Calculated properties

PBEsol gives K3NaH4 in Pm-3m a VRH shear modulus G of 12.38 GPa, a Young's modulus (Voigt–Reuss–Hill average) of 29.70 GPa, a Poisson's ratio (Voigt–Reuss–Hill average) of 0.200, a polycrystalline longitudinal sound velocity of 4.714 km/s, a polycrystalline transverse sound velocity of 2.888 km/s and a Debye temperature (elastic) of 348.6 K.
PBEsol predicts that AlN in F-43m has a VRH shear modulus G of 118.8 GPa, a Young's modulus (Voigt–Reuss–Hill average) of 297.7 GPa, an elastic tensor component C11 of 286.3 GPa, an elastic tensor component C12 of 157.5 GPa, an elastic tensor component C44 of 179.0 GPa and a Poisson's ratio (Voigt–Reuss–Hill average) of 0.253. In experiments on AlN (P63mc), the shear modulus is 131 GPa (ceramic, average over several tests, plate impact tests), the Young's modulus is 340 GPa (98% AlN ceramic) and the Poisson's ratio is 0.24 (ceramic, 298 K, hot-pressed).